DFT results

compound & theory & remark & d_min(adatom–Rh) at the saddle point of the lowest-energy hopping path [Å] & adatom z coordinate at the saddle point of the easiest hop, with the clean surface's topmost atom at z = 0 [Å] & Bader charge at the saddle point for the most favorable hop [e] & Hirshfeld spin moment (absolute value) of the diffusing adatom at the top of the lowest hopping barrier [Bohr magnetons] \\
\hline
a single Ge adatom on Rh(100) & r2SCAN+rVV10 & the program warned about an electronic state & 2.34 & 1.93 & 0.41 & 0.00 \\